First-principles data

* (110) tetragonal La5Se4S surface (space group I4/mmm), film 12.0 angstroms in thickness: PBEsol γ_surf 0.60 J/m^2
* (010) orthorhombic PdNi2P surface (space group Cmcm), film 8.3 angstroms in thickness: PET-OMat-S (machine-learned potential) γ_surf 1.46 J/m^2
* (001) orthorhombic Sc5Rh6Ga surface (space group Immm), film 13.3 angstroms in thickness: r2SCAN γ_surf 1.87 J/m^2
* (11-20) rhombohedral Sn5STe4 surface (space group R-3m), film 4.4 angstroms in thickness: r2SCAN (remark: doubtful: it includes the strain energy of another functional's geometry) γ_surf 0.15 J/m^2
* (001) orthorhombic CaPdIn2 surface (space group Cmcm), film 7.7 angstroms in thickness: r2SCAN γ_surf 1.09 J/m^2
* (010) orthorhombic InPd4Sb3 surface (space group Imm2), film 11.2 angstroms in thickness: LDA (remark: doubtful: it includes the strain energy of another functional's geometry) γ_surf 1.43 J/m^2
* (100) tetragonal LaScRhSi2 surface (space group I-4m2), film 4.2 angstroms in thickness: HISS (remark: doubtful: it includes the strain energy of another functional's geometry) γ_surf 1.40 J/m^2
* (100) orthorhombic PtAu surface (space group Cmmm), film 9.7 angstroms in thickness: PBEsol γ_surf 2.07 J/m^2
* (110) monoclinic LaZnAl surface (space group C2/m), film 15.8 angstroms in thickness: PET-OMat-S (machine-learned potential) γ_surf 1.18 J/m^2
* (100) orthorhombic SrPdNiGa5 surface (space group Imm2), film 10.0 angstroms in thickness: PBEsol γ_surf 1.11 J/m^2
* (100) orthorhombic HgP2 surface (space group Pna21), film 19.6 angstroms in thickness: LDA (remark: doubtful: it includes the strain energy of another functional's geometry) γ_surf 0.47 J/m^2
* rhombohedral KPtF6 (potassium hexafluoroplatinate(V)) (space group R-3), (11-20) face, film 3.7 angstroms in thickness: LDA (remark: doubtful: it includes the strain energy of another functional's geometry) γ_surf 0.29 J/m^2